[r²SCAN+U] NaCe2Br6 (P-31m): local magnetic moment on Ce = 1.36 Bohr magnetons
[DFT-r2SCAN] Na₄Pu₃RhS₈ (R3̄m, #166): local magnetic moment on Rh = 0.23 Bohr magnetons, local magnetic moment on Pu = 4.66 Bohr magnetons
[r²SCAN+U] K₄MgO₁₂Pu₃ (Im3̄m, #229): local magnetic moment on Pu = 2.03 Bohr magnetons
[DFT-r2SCAN] Ge₂InLa₅ (I4/mcm, #140): local magnetic moment on In = -0.05 Bohr magnetons, local magnetic moment on Ge = -0.04 Bohr magnetons
[DFT-r2SCAN] IrO₆PdRb (P312, #149): local magnetic moment on Ir = 0.67 Bohr magnetons
[r²SCAN+rVV10] Na₃NpPa₂Se₆ (C2/m, #12): local magnetic moment on Pa = 1.32 Bohr magnetons, local magnetic moment on Np = 3.74 Bohr magnetons
[r²SCAN+rVV10] BaUI6 (Cc): local magnetic moment on U = 2.08 Bohr magnetons
[DFT-r2SCAN] CoLa₂Ni₃P₄ (P4̄m2, #115): local magnetic moment on Co = 1.40 Bohr magnetons
[DFT-r2SCAN] PbFCl-type EuOCl (P4/nmm): local magnetic moment on Eu = 6.00 Bohr magnetons, local magnetic moment on O = -0.17 Bohr magnetons
[DFT-r2SCAN] Co₂GePt₂Si (P4mm, #99): local magnetic moment on Co = 1.00 Bohr magnetons, local magnetic moment on Ge = -0.06 Bohr magnetons, local magnetic moment on Si = -0.04 Bohr magnetons
[r²SCAN+U] Cr₂GdK₂O₈Rb (C2, #5): local magnetic moment on Gd = 6.84 Bohr magnetons, local magnetic moment on Cr = 0.76 Bohr magnetons
[DFT-r2SCAN] Ba2IrO6 (P63mc): local magnetic moment on Ir = 0.36 Bohr magnetons
[DFT-r2SCAN] MnNi₁₅V₄ (P4/mmm, #123): local magnetic moment on Mn = 3.75 Bohr magnetons
[r²SCAN+U] Co₃CuLiO₈ (C2/m, #12): local magnetic moment on Cu = -0.49 Bohr magnetons
[r²SCAN+U] Mn₂O₁₆P₅ (P2/c, #13): local magnetic moment on Mn = 3.03 Bohr magnetons
[DFT-r2SCAN] CoMn₂Pt (P4/mmm, #123): local magnetic moment on Mn = 3.59 Bohr magnetons, local magnetic moment on Co = 1.57 Bohr magnetons, local magnetic moment on Pt = 0.40 Bohr magnetons
[DFT-r2SCAN] HfNi4Sn (F-43m): local magnetic moment on Hf = -0.04 Bohr magnetons, local magnetic moment on Ni = 0.15 Bohr magnetons
[DFT-r2SCAN] Bi₂NiSc₆ (P6̄2m, #189): local magnetic moment on Ni = 0.29 Bohr magnetons, local magnetic moment on Bi = -0.03 Bohr magnetons
[r²SCAN+U] Tl2Fe(SO4)2·6H2O (P21/c): local magnetic moment on Fe = 3.48 Bohr magnetons
[r²SCAN+U] Br₈Np₂Tl (P1̄, #2): local magnetic moment on Np = 3.45 Bohr magnetons
[DFT-r2SCAN] CaRhSb₂ (P4/nmm, #129): local magnetic moment on Rh = 0.26 Bohr magnetons
[DFT-r2SCAN] Gd₄O₄Te₄Ti (C2/m, #12): local magnetic moment on Ti = -0.05 Bohr magnetons
[DFT-r2SCAN] Ag₂NiSc₆ (Amm2, #38): local magnetic moment on Ni = 0.11 Bohr magnetons
[r²SCAN+rVV10] Ce₂Rb₃S₆Sc (C2/m, #12): local magnetic moment on Ce = 0.99 Bohr magnetons